Na₆OTe₂ in #225 by N12 (remark: doubtful) => orientationally averaged effective hole mass (harmonic average) 1.401 m₀
Sr₂Ca₄TeSe₅ in #5 by r²SCAN => orientationally averaged effective hole mass (harmonic average) 0.440 m₀, frequency of the highest optical mode at Γ in the computed cell 227.8 cm⁻¹, alloy formation enthalpy from the Immm parent compounds SrCa₂Te₃ and SrCa₂Se₃ 13.91 meV/atom
BaMg₂Sb₂O₈ in #148 by N12 => orientationally averaged effective hole mass (harmonic average) 1.842 m₀
YTlSTe in #160 by GGA-PBEsol => orientationally averaged effective hole mass (harmonic average) 0.278 m₀, Hill-averaged shear modulus GH 17.85 GPa, VRH Young's modulus 45.95 GPa, elastic tensor component C11 66.20 GPa, elastic tensor component C12 23.77 GPa
Ba₂Cu₂SSe₂ in #12 by r²SCAN (remark: doubtful) => orientationally averaged effective hole mass (harmonic average) 0.694 m₀
Rb₂H₂SSe in #6 by rSCAN => orientationally averaged effective hole mass (harmonic average) 1.032 m₀
Sr2Ge in Fm-3m by GGA-PBEsol (remark: doubtful: the gap is so narrow that the bands may be inverted) => orientationally averaged effective hole mass (harmonic average) 0.486 m₀
Y₄In₂O₉ in #8 by r2SCAN+D3(BJ)-ATM (remark: doubtful) => orientationally averaged effective hole mass (harmonic average) 2.156 m₀
MgCd₇SSe₇ in #156 by WC => orientationally averaged effective hole mass (harmonic average) 0.273 m₀
HfZr₂SSe₅ in #156 by GGA-PBEsol (remark: doubtful: the gap is so narrow that the bands may be inverted) => orientationally averaged effective hole mass (harmonic average) 0.241 m₀
BaB₂ZrS₃O₃ in #1 by GGA-PBEsol (remark: doubtful) => orientationally averaged effective hole mass (harmonic average) 1.132 m₀
NaLiZnTe₂ in #156 by MVS => orientationally averaged effective hole mass (harmonic average) 0.594 m₀
ordered CsBr₀.₇₅I₀.₂₅ in #65 by GAM (remark: doubtful) => orientationally averaged effective hole mass (harmonic average) 1.944 m₀
Cs₃Au₂Cl in #71 by LDA => orientationally averaged effective hole mass (harmonic average) 0.617 m₀
Rb₂AsPS₄ in #1 by MS2 (remark: doubtful) => orientationally averaged effective hole mass (harmonic average) 2.200 m₀
RbAgSb₂S₄ in #5 by MS2 => orientationally averaged effective hole mass (harmonic average) 0.585 m₀
Mg2ZrTi3O10 in Cm by GGA-PBEsol (remark: doubtful) => orientationally averaged effective hole mass (harmonic average) 3.816 m₀
ScGa4AlSb6 in P3m1 by r²SCAN => orientationally averaged effective hole mass (harmonic average) 0.171 m₀
HfSnGe₂O₈ in #10 by GGA-PBEsol => orientationally averaged effective hole mass (harmonic average) 1.511 m₀, Hill-averaged shear modulus GH 110.0 GPa, VRH Young's modulus 282.3 GPa, Poisson's ratio (Hill) 0.284, polycrystalline longitudinal elastic wave velocity vl 7.084 km/s
InGa₂Al₂P₅ in #44 by LDA => orientationally averaged effective hole mass (harmonic average) 0.282 m₀
Ga₂Al₂TeS₃Se₂ in #1 by r²SCAN => orientationally averaged effective hole mass (harmonic average) 1.236 m₀, frequency of the highest optical mode at Γ in the computed cell 486.5 cm⁻¹, alloy formation enthalpy from the Cm parent compounds GaAlS₂Se and GaAlTe₂Se 14.79 meV/atom
ScHOSe in #11 by r2SCAN+D3(BJ) => orientationally averaged effective hole mass (harmonic average) 0.665 m₀
RbNaAuAs in #40 by GGA-PBEsol => orientationally averaged effective hole mass (harmonic average) 0.692 m₀
ZnInPS in #160 by r²SCAN => orientationally averaged effective hole mass (harmonic average) 0.252 m₀